formula, symmetry, case, functional, mean atomic volume [Å^3/atom]
SnGe, P63mc, +2.4% uniaxial strain along [0001], GFN1-xTB (tight binding), 28.5